First-principles data

Task: estimate the PBEsol (partly with r2SCAN force constants) + T-matrix and Boltzmann transport result for Li on C's site in 4H-SiC (space group P63mc) (4H polytype, quasi-cubic (k) C site, charge -1, Li relaxed off the site, like an interstitial beside a vacancy, no free-carrier scattering, 1e20 defects/cm³, averaged over directions) (remark: the same calculation in r2SCAN missed its lab check on dopants that give free carriers; the defect's scattering is probably a little low; from a small supercell, whose images affect the defect strongly).
Answer: lattice thermal conductivity κ_L at 300 K including only the force-constant perturbation of the defect 179 W/(m·K)

Q: What does PBEsol (partly with r2SCAN force constants) + T-matrix and Boltzmann transport give for Ga substituting for Al in aluminum nitride (neutral, 1e20 defects/cm³, averaged over directions) (remark: the same calculation in r2SCAN missed its lab check)?
A: The phonon thermal conductivity at 300 K with the defect's mass mismatch but unchanged force constants is 177 W/(m·K) and the lattice thermal conductivity κ_L at 300 K including only the force-constant perturbation of the defect is 301 W/(m·K).

Q: What does r2SCAN + T-matrix and Boltzmann transport give for interstitial B in diamond (carbon) (neutral, 1 unpaired electron) (remark: this method missed its lab check; leaves out scattering by the defect's spin or reorientation)?
A: The κ_ph (T = 300 K, n_def = 1 × 10¹⁷ cm⁻³) is 2330 W/(m·K), the lattice component of the thermal conductivity at 300 K with 1 × 10¹⁸ defects per cm³ is 2190 W/(m·K), the lattice thermal conductivity (LTC) with 1 × 10^19 defects/cm^3 at T = 300 K is 1540 W/(m·K), the lattice thermal conductivity κ_L (300 K, 1e20 defects/cm³) is 658 W/(m·K) and the lattice thermal conductivity (LTC) with 1 × 10^21 defects/cm^3 at T = 300 K is 237 W/(m·K).

Q: What does PBEsol (partly with r2SCAN force constants) + T-matrix and Boltzmann transport give for interstitial Fe in α-alumina (space group R-3c) (charge +2, no free-carrier scattering, 1e20 defects/cm³, averaged over directions) (remark: the same calculation in r2SCAN missed its lab check on dopants that give free carriers; the defect's scattering is probably a little low)?
A: The LTC at 300 K with a 20 nm boundary MFP is 10.3 W/(m·K), the LTC at 300 K with a 100 nm boundary MFP is 16.3 W/(m·K) and the LTC at 300 K with a 1000 nm boundary MFP is 24.0 W/(m·K).

Q: What does PBEsol (partly with r2SCAN force constants) + T-matrix and Boltzmann transport give for B substituting for Zn in indium gallium zinc oxide (space group R3m) (ordered model, charge +1, no free-carrier scattering, 1e20 defects/cm³, averaged over directions) (remark: the same calculation in r2SCAN missed its lab check on dopants that give free carriers; the defect's scattering is probably a little low; the real, disordered material conducts heat much less well)?
A: The lattice thermal conductivity κ_L at 300 K including only the force-constant perturbation of the defect is 18.9 W/(m·K).